DFT results

r²SCAN+rVV10 gives Ge-doped antipolar orthorhombic Pbca Hf0.5Zr0.5O2 with 6.25% of the cation sites occupied by Ge (ε_xx = ε_yy = -3% referred to the polar phase's (001) plane, this phase's own lowest-energy orientation, one SQS realization, Hf15Zr15Ge2O64) an average Bader charge per Ge atom of 2.50 e, an average Bader charge per Hf atom of 2.73 e, an average Bader charge per Zr atom of 2.69 e and an average Bader charge per O atom of -1.35 e.
r²SCAN+rVV10 predicts that antipolar orthorhombic (Pbca) ZrO2 with Ge on 6.25% of the cation sites (clamped to the polar phase's (001) plane at +1% biaxial strain, in its own lowest orientation, one quasi-random Zr30Ge2O64 cell) has an average Bader charge per Ge atom of 2.48 e, an average Bader charge per Zr atom of 2.69 e and an average Bader charge per O atom of -1.34 e.